[ωB97M-V//ωB97X-D3(BJ)] vapor-phase conversion of ZrCl4 and CH3 into ZrCl3 and CH3Cl by an abstraction mechanism: ratio of the Eckart tunneling-corrected to the uncorrected rate constant for the highest TS at 100 °C = 1, ratio of the Eckart tunneling-corrected to the uncorrected rate constant for the highest TS at 200 °C = 1, ratio of the Eckart tunneling-corrected to the uncorrected rate constant for the highest TS at 300 °C = 1, ratio of the Eckart tunneling-corrected to the uncorrected rate constant for the highest TS at 400 °C = 1
[r2SCAN-D4//ωB97X-D3(BJ)] the gas-phase dissociative electron attachment e⁻ + Ir(O)H2 → Ir(O)H⁻ + H (remark: not checked against measurements): thermochemical threshold E_th(0 K) = 0.95 eV
[harmonic transition-state theory on rev-vdW-DF2] reaction Ru(C2H5)Cp(CO)2* + O* → Ru(C2H4)Cp(CO)2* + OH* on Ru(0001) precovered with 5.0 O per nm², simulation cell of 1.59 nm² in the surface plane (remark: this method missed its lab check on clean surfaces' barriers; may be too fast, as any rise to the separated fragments isn't counted): base-10 logarithm of the per-site forward rate constant in s⁻¹ at 200 °C and unit coverages = -3.1, base-10 logarithm of the per-site forward rate constant in s⁻¹ at 300 °C and unit coverages = -0.5, base-10 logarithm of the per-site forward rate constant in s⁻¹ at 400 °C and unit coverages = 1.4
[r2SCAN ΔSCF on r2SCAN+rVV10 geometries] bare AlN(10-10), surface N atom (bonded to H and 3 Al; level with the adsorbate-free surface's top heavy atom) beside reacted H2S (split into SH (on Al) and H (on N)), coverage 1.08 per nm² (remark: its lab check passed, but had no case like this; other products may be lower): E_B(N 1s) (adsorbate-free surface E_vac = 0, calibrated to one experimental line) = 402.31 eV, N 1s binding energy shift relative to the substrate peak = 1.20 eV, N 1s CLS in the initial-state approximation, relative to the substrate peak = 0.49 eV, ΔBE_final(N 1s) vs. substrate peak = 0.71 eV